Simulation summary

formula  case  theory  remark  binding energy Eb of the carbon 1s level with respect to the vacuum level of the surface without adsorbates (calibrated to one measured line) [eV]
(101) surface of α-cristobalite SiO2 with a single-silanol density of 4.9 nm⁻²  C atom (in C4H12N2P; bonded to 3 H and N; one of 4 alike) of the adsorbed product of the step O-H* + P(NMe2)3 → O-P(NMe2)2* + HNMe2, θ = 0.61 nm⁻²  r²SCAN ΔSCF on r²SCAN+rVV10 geometries  its lab check passed, but had no case like this; the product may have lower forms  291.53
hydroxylated monoclinic HfO2(-111) slab carrying 2.3 terminal OH groups, 2.3 bridging OH groups and 2.3 H2O molecules per square nanometer of surface  C atom (in C2H7N, which has no bond to the surface; bonded to 3 H and N; one of 2 alike) of reacted Hf(NMe2)4 (split into C6H19HfN3 (with H from the slab, on Hf and O) and C2H7N (with H from the slab, with no bond to the surface)), θ = 0.76 nm⁻²  HSE06 ΔSCF on r²SCAN+rVV10 geometries  its lab check passed, but had no case like this; other products may be lower  291.28